{"formula": "W2TiMoTe8", "sg": "P3m1", "xc": "OFR2", "calculated band gap [eV]": 0.00}
{"formula": "BiSb3S4F4", "sg": "Pm", "xc": "r²SCAN+D3(BJ)", "calculated band gap [eV]": 1.74}